According to ωB97M-V/SMD//B3LYP-D4 with 12 explicit outer waters, the reaction [Hf(OH)4(H2O)2] + Cl⁻ + H⁺ ⇌ [HfCl(OH)3(H2O)2] + H2O in aqueous solution (remark: not checked against measurements, and ωB97M-V/SMD's mean absolute error on binding constants is 1.8 log units) has a log10(K_eq) at T = 25 °C of 3.2 and a standard reaction Gibbs energy at 25 °C of -18.5 kJ mol⁻¹. At the transition-state theory on ωB97M-V//r2SCAN+rVV10 level, RuO4 adsorbed on amorphous SiO2 with 4.1 OH per nm² (1.45 nm² cell) (remark: not checked against measurements; one patch of a glass that a learned potential made; the slab has a lower form) shows an Arrhenius activation energy of molecular desorption at 250 °C of 0.51 eV, a lg(k_des/s⁻¹), molecular desorption, T = 150 °C of 9.1, a lg(k_des/s⁻¹), molecular desorption, T = 250 °C of 10.3, a lg(k_des/s⁻¹), molecular desorption, T = 350 °C of 11.1 and a lg(k_des/s⁻¹), molecular desorption, T = 450 °C of 11.6. At the r2SCAN meta-GGA level, glide on (111) with slip vector 1/2[1-10] in aluminum arsenide (space group F-43m, #216) (shuffle set, 3% tensile strain normal to the slip plane, including work against the constant normal stress) (remark: not checked against measurements) shows a γ_usf, relaxed parallel as well as perpendicular to the slip plane of 1175 mJ/m² and a normalized displacement at the GSFE curve maximum, with sideways relaxation also allowed of 0.5. At the CCSD(T)//PBE0-D3(BJ) level, the gas-phase reaction Al(CH3CH(CH2)CH3)2(N(CH3)2) → AlH(CH3CH(CH2)CH3)(N(CH3)2) + CH3C(CH2)CH3 (remark: the same calculation in ωB97M-V missed its lab check) shows an enthalpy of reaction at 298 K of 101.1 kJ mol⁻¹. According to ωB97X-D3(BJ), gaseous ZnCl(OCH2CF3)⁺ (doublet, cation of: chloro(2,2,2-trifluoroethoxo)zinc) has a zero-point energy of 1.252 eV. According to LAK on r2SCAN geometries, an O atom (bonded to 2 In and 1 Ga at 1.86 to 2.10 Å) in a-InGaO (In:Ga = 2:1) (quenched structure 1, no defects) (remark: such values missed their lab check; a learned potential made the glass) has a ¹⁷O quadrupolar coupling constant C_Q of 5.18 MHz. At the HSE06 hybrid DFT level, an N atom (bonded to 4 Ga at 1.92 to 1.98 Å; 0.7 Å into the GaN from the interface at the N face (000-1) of GaN) in a stack of SiO2/GaN structure with polar interfaces (remark: one small model of the interface) shows a ground-state IAO charge of N of -0.89 e. At the a collision-limit estimate on CCSD(T)//PBE0-D3(BJ) level, the gas-phase reaction Sb(NHtBu)3 → Sb(NHtBu)2 + NHtBu (remark: not checked against measurements) shows a log10 of the upper-bound first-order rate constant (s⁻¹) in the high-pressure limit at 200 °C of -8.1, a log10 of the upper-bound first-order rate constant (s⁻¹) in the high-pressure limit at 300 °C of -3.1 and a log10 of the upper-bound first-order rate constant (s⁻¹) in the high-pressure limit at 400 °C of 0.5. At the HSE06 hybrid DFT level, Na_In in ordered In0.125Al0.875N (space group Cm, #8) (alloy with an ordered atomic arrangement) (remark: this charge state isn't settled) shows a r_min(Na–N), charge state q = +4 of 2.31 Å, a Na displacement from the ideal lattice site, charge state +4 of 1.37 Å, a r_min(Na–N), charge state q = -1 of 2.14 Å, a Na displacement from the ideal lattice site, charge state -1 of 0.06 Å, a r_min(Na–N), charge state q = -2 of 2.14 Å and a Na displacement from the ideal lattice site, charge state -2 of 0.01 Å. According to HSE06 on r2SCAN geometries, an In atom (neighbours O at 2.13, 2.13, 2.21, 2.21, 2.27 and 2.32 Å; nearest metal Ga at 3.04 Å; 3.41 Å from the defect) at an O vacancy (charge +1; the missing O was bonded to 1 In, 1 Ga and 1 Zn; nearest metals Ga at 1.9 Å, Zn at 2.0 Å, In at 2.6 Å, In at 3.1 Å and Ga at 3.4 Å) in amorphous mixed oxide of indium, gallium and zinc in the atomic proportions 1:2:1 (remark: a learned potential made the glass; this form is never the stable one in HSE06) has a s contribution to the local spin moment in the PAW sphere of 0.002 electrons, an on-site p spin magnetisation within the PAW radius of 0.000 electrons and a d-orbital spin population in the atom's PAW sphere of 0.000 electrons. According to RPBE, N_i in yttrium monosilicide (space group Cmcm, #63) (remark: not checked against measurements) has a ΔE_f relative to the most stable N site (Y-rich limit set by E_f = 0 for a native defect) of 0.62 eV, a ΔE_f relative to the most stable N site (Si-rich limit set by E_f = 0 for a native defect) of 0.00 eV and a defect formation energy relative to the lowest-energy N site, with chemical potentials halfway between their extremes of 0.00 eV. According to DD-PBE0 on HSE06 geometries, a vacancy of Al in θ-Al2O3 (space group C2/m) (charge -1, spin 1, on the Al site with 4 O at a mean 1.77 Å, about C2h symmetry, nucleus: Al with 4 O at 1.75 to 1.80 Å, 4.33 Å from the atom with the most spin, mean of 4 alike) (remark: the isotropic part lacks core polarization) has an a_iso(²⁷Al) of 0.30 MHz and a b(²⁷Al) = (A_∥ − A_iso)/2 of 0.14 MHz.